DFT results

Calculations on TiSn2Se6 (C2/m) (-2.4% uniaxial strain along [010]) with r²SCAN+D3(BJ) yield a largest Se–ligand distance in the first coordination shell of 2.749 Å and a mean lateral strain ε_lat of 0.709 %. Calculations on ordered Ba0.5Sr0.5CuP (P-3m1, #164) with PBEsol yield a calculated band gap of 0.00 eV. Calculations on ordered Mg0.25Hg0.75S (I-42m, #121) with HSE06 yield a lowest optical phonon frequency at Γ (imaginary shown as negative) of 32.08 1/cm. Calculations on Nb2Co2GaSb (I-42d, #122) with PBEsol yield a harmonic average of the effective mass of holes over crystal directions of 0.506 mₑ, a G_Hill of 92.49 GPa, a Hill-averaged Young's modulus of 237.0 GPa, an elastic stiffness c11 of 322.4 GPa, an elastic stiffness c12 of 110.6 GPa and an elastic stiffness c13 of 110.0 GPa. With r2SCAN, we obtain for HfThCl8 (I-4m2, #119) (+1.5% biaxial strain in the (110) plane) a calculated band gap of 3.78 eV. With SevenNet-l3i5 (machine-learned potential), we obtain for CoNi2Al3 (P-3m1, #164) an enthalpy of formation of -0.67 eV/atom. With MACE-MPA-0 (machine-learned potential), we obtain for Y2In2GaN5 (R-3m, #166) a volume of 13.1 Å3/atom. Calculations on CaCdCu4O6 (Pmm2, #25) (+3% biaxial strain in the (100) plane) with r2SCAN yield a relative change in the (100) interplanar spacing of -1.725 %. With MACE-MPA-0 (machine-learned potential), we obtain for L12 Ni3Fe (+1.2% biaxial strain in the (001) plane) a total energy per atom referenced to zero strain of 2.760 meV atom⁻¹ and a mean biaxial stress (tension positive) of 3.199 GPa. With PBEsol+DMFT, we obtain for MgNi2P2 (Fmmm, #69) a largest persistent d-electron local moment in the paramagnet of 0.044 μB, a largest instantaneous d-shell magnetic moment of 0.952 μB and a quasiparticle mass enhancement of 1.166. Calculations on BaAsO3 (Fm-3m, #225) with r²SCAN+rVV10 yield an enthalpy of formation of -2.10 eV/atom. Calculations on La2CdCuSi2 (P-6m2) with MACE-MPA-0 (machine-learned potential) yield a volume of 23.4 Å3/atom. With HSE06+D3, we obtain for Zr2PtS6 (P-3m1) a calculated band gap of 1.34 eV. With r²SCAN+D3(BJ), we obtain for ordered Cs0.5K0.5BiO2 (C2, #5) a conduction-band effective mass of 0.90 mₑ. Calculations on Ti3Pt2CoAl3 (P-62m, #189) with PBEsol yield an enthalpy of formation of -0.79 eV/atom. Calculations on TiNiSi4 (P4/mmm, #123) (-0.8% biaxial strain in the (100) plane) with PBEsol yield a resistivity ρ at 300 K of 15.0 uOhm cm. Calculations on CsNaHgS2 (I-4m2, #119) with vdW-DF-C09 yield a calculated E_g (direct) of 0.977 eV. With LAK, we obtain for ordered Al0.5Ga0.5P0.375As0.5Sb0.125 (Pm, #6) (remark: doubtful: it includes the strain energy of another functional's geometry) an enthalpy of formation of -0.51 eV/atom. With LDA, we obtain for Mg2SiGeP3Bi (P1, #1) (remark: doubtful: it includes the strain energy of another functional's geometry) an enthalpy of formation of -0.21 eV/atom. Calculations on In4AsP3 (Cm) with PBEsol yield a volume of 26.0 Å3/atom. With r2SCAN, we obtain for Zr5Mo (C2/m) (remark: without LO-TO splitting) a top zone-centre optical mode of 196 1/cm. Calculations on MoTi (Pm-3m, #221) with HSEsol yield a mean density of states in a window of roughly ±0.2 eV centred on E_F of 1.435 states/eV per atom and an average electron speed at the Fermi level of 5.111 10⁵ m/s. Calculations on ordered Na0.5Cs0.5SrCl3 (R3, #146) with DD-RSH-CAM yield a calculated band gap of 8.72 eV. With r2SCAN, we obtain for LaRhZnGe2 (I-4m2, #119) a mean density of states in a window of roughly ±0.2 eV centred on E_F of 0.494 states/eV per atom, a direction-averaged ω_p of 3.684 eV, a free-carrier plasma energy in the ab plane of 3.487 eV, a ħω_p,c of 4.049 eV, an orientationally averaged ρλ figure of merit of 17.82 10⁻¹⁶ Ω m² and an ab-plane ρ × λ of 20.50 10⁻¹⁶ Ω m².